Simulation summary

| compound | symmetry | case | theory | remark | result |
|---|---|---|---|---|---|
| BaPt2Ga2 | I4/mmm | neutral Pt_Ga defect, 25-atom cell | r²SCAN | - | mean radial displacement of the defect's first coordination shell (positive outward) 0.150 Å; maximum atomic displacement in the host lattice 0.153 Å |
| LiMoS2 | P-1 | neutral S_Li defect (site 2 of 2), 32-atom cell | r²SCAN | - | mean radial displacement of the defect's first coordination shell (positive outward) 0.087 Å; maximum atomic displacement in the host lattice 0.500 Å |
| Ti3WRu4 | R-3m | neutral Ru_Ti defect (site 2 of 2), 32-atom cell | r²SCAN | - | mean radial displacement of the defect's first coordination shell (positive outward) 0.110 Å; maximum atomic displacement in the host lattice 0.402 Å |
| SrLaAgSeTe2 | Cmcm | neutral Se-on-Te antisite, 36-atom cell | HSE06 | doubtful: the result may have an error that comes from the set-up or the analysis | mean radial displacement of the defect's first coordination shell (positive outward) 0.017 Å |
| EuTaO4 (europium orthotantalate) | C2/c | neutral v_Ta defect, 24-atom cell | PBEsol | - | mean radial displacement of the defect's first coordination shell (positive outward) 0.369 Å; maximum atomic displacement in the host lattice 0.398 Å |
| Hf3Ta4C7 | P1 | neutral C vacancy (site 5 of 7), 42-atom cell | r²SCAN | - | mean radial displacement of the defect's first coordination shell (positive outward) 0.086 Å; maximum atomic displacement in the host lattice 0.087 Å |
| YSc5N6 | P4/mmm | neutral N vacancy (site 3 of 4), 48-atom cell | r²SCAN | - | mean radial displacement of the defect's first coordination shell (positive outward) 0.084 Å; maximum atomic displacement in the host lattice 0.121 Å |
| Sc2PdCu | P4/mmm | neutral v_Sc defect, 32-atom cell | r²SCAN | - | mean radial displacement of the defect's first coordination shell (positive outward) 0.148 Å; maximum atomic displacement in the host lattice 0.177 Å |
| Ag2H2OFI | P21 | neutral v_I defect, 28-atom cell | PBEsol | - | mean radial displacement of the defect's first coordination shell (positive outward) 0.038 Å; maximum atomic displacement in the host lattice 0.246 Å |
| Ba5Mg4In4 | P-1 | neutral v_Ba defect (4-fold site), 26-atom cell | r²SCAN | - | mean radial displacement of the defect's first coordination shell (positive outward) 0.355 Å; maximum atomic displacement in the host lattice 0.424 Å |
| CdSnZnO3 | P21/m | neutral Zn_Cd defect, 24-atom cell | r2SCAN+D3(BJ) | - | mean radial displacement of the defect's first coordination shell (positive outward) -0.212 Å; maximum atomic displacement in the host lattice 0.262 Å |
| CaPt4Ag | F-43m | neutral Ag-on-Pt antisite, 24-atom cell | r²SCAN | - | mean radial displacement of the defect's first coordination shell (positive outward) 0.041 Å; maximum atomic displacement in the host lattice 0.067 Å |